| Compound | Space group | Case | Method | Remark | Result | experimental value |
|---|---|---|---|---|---|---|
| orthorhombic copper germanium selenide | Cmc2₁ | (100) face, 5.8 Å thick film | HSEsol | - | ionization potential 5.82 eV | - |
| MgCdZn2S4 | P3m1 | - | PET-OMat-S+D3(BJ) (machine-learned potential) | - | elastic constant C44 19.88 GPa; Poisson's ratio (Hill average) 0.342 | - |
| tetragonal CaCs₂F₄ | I4/mmm | - | hybrid DFT (HSE06) | - | computed band gap 8.09 eV | - |
| orthorhombic ordered AlP₀.₇₅As₀.₁₂₅Sb₀.₁₂₅ | Amm2 | - | DSH | - | computed widest gap near the Fermi level 1.711 eV; computed gap between filled and empty levels 1.711 eV | - |
| hexagonal copper(I) phosphide | - | V(Cu)⁰ (site 3 of 4), calculated in a cell of 24 atoms | DFT (PBEsol) | - | density of states within about 0.4 eV of the Fermi level 0.184 states/eV per atom | - |
| hexagonal ordered InSe₀.₅S₀.₅ | P6₃mc | - | r2SCAN+D3(BJ) | - | hole mass (harmonic mean over directions) 0.283 m_e | - |
| orthorhombic O₄TiV | Pmc2₁ | v(Ti)⁰, calculated in a cell of 24 atoms | hybrid DFT (HSE06) | - | computed widest gap near the Fermi level 2.641 eV; computed gap between filled and empty levels 2.641 eV; net spin moment of the cell 0.000 μB; largest spin moment on one atom 0.000 μB | - |
| YRh2Sn | I4/mmm | (100) surface, 6.7 Å film | hybrid DFT (HSE06) | doubtful: it includes the strain energy of another functional's geometry | surface energy 1.32 J/m² | - |
| monoclinic AsBBa₂Pd₆ | C2/m | - | hybrid DFT (HSE06) | - | density of states within about 0.4 eV of the Fermi level 0.387 states/eV per atom | - |
| cubic double perovskite Sr2AlTaO6 | - | Bi substituting for Al, 1 in 4 | vdW-DF3-opt2 | - | computed widest gap near the Fermi level 2.442 eV; computed gap between filled and empty levels 2.442 eV | - |
| cubic spinel zinc germanate | Fd-3m | - | DFT (PBEsol) | - | density 6.112 g/cm³; mean distance to the nearest neighbour 1.879 Å; lattice constant a 8.345 Å; mean distance from Zn to its 6 nearest neighbours 2.095 Å | Zn2GeO4 (R-3): density 4.823 g/cm³ |
| tetragonal Cu₈Ti | I4/mmm | - | PET-OMAD-S (machine-learned potential) | - | volume 11.9 Å³ per atom | - |
| orthorhombic HfMoN₂ | Pnma | - | rev-vdW-DF2 | doubtful: it includes the strain energy of another functional's geometry | formation energy -1.40 eV per atom | - |
| orthorhombic MgO₄SnZn | Imma | Zn(Mg)⁰, 28-atom supercell, referenced to the pure elements | DFT (r2SCAN) | - | formation energy 2.64 eV | - |
| La2PtN2 | I4/mmm | C substituting for N, 1 in 10 | optB88-vdW | doubtful: it includes the strain energy of another functional's geometry | substitution energy 2.92 eV | - |
| MgYAl4 | Immm | (100) surface, 11.2 Å film | r2SCAN+rVV10 | - | density of states within about 0.2 eV of the Fermi level 0.470 states/eV per atom | - |
| SrCF | C2/m | - | hybrid DFT (HSE06) | - | lattice constant a 7.213 Å; lattice constant b 4.106 Å; lattice constant c 7.241 Å; density 3.691 g/cm³; mean distance to the nearest neighbour 2.081 Å; β of the conventional cell 95.38 ° | - |
| rhombohedral AgAl₆ | R-3m | (11-20) face, 5.7 Å thick film | DFT (r2SCAN) | - | surface energy 0.98 J/m² | - |
| HfZr3N4O2 | Amm2 | - | mTASK | doubtful | mean electron effective mass 0.35 electron masses | - |
| orthorhombic strontium peroxide | Immm | (110) face, 9.1 Å thick film | hybrid DFT (HSE06) | - | ionization potential 4.84 eV | - |
| monoclinic AgMo₅ | C2/m | V(Mo)⁰ (site 2 of 3), calculated in a cell of 36 atoms | BEEF-vdW | - | density of states within about 0.4 eV of the Fermi level 0.757 states/eV per atom | - |
| cubic HfV | Pm-3m | - | PET-OMat-S (machine-learned potential) | - | shear modulus (Hill average) 28.27 GPa; Young's modulus (Hill average) 77.68 GPa; energy of mixing from V and Hf in the Im-3m structure 89.45 meV/atom; Poisson's ratio (Hill average) 0.374; longitudinal speed of sound in a polycrystal 3.680 km/s; transverse speed of sound in a polycrystal 1.651 km/s | - |
| hexagonal Co₃IrNb₂ | P6₃/mmc | (10-10) face, 12.3 Å thick film | DFT (r2SCAN) | - | work function 4.23 eV | - |
| In2Ga2P3As | Amm2 | Ti substituting for In, 1 in 8 | DFT (r2SCAN) | - | lattice constant a 4.027 Å; lattice constant b 8.001 Å; lattice constant c 11.59 Å; mean distance from the doped site to its 4 nearest neighbours 2.465 Å; change in volume per atom -0.771 % | - |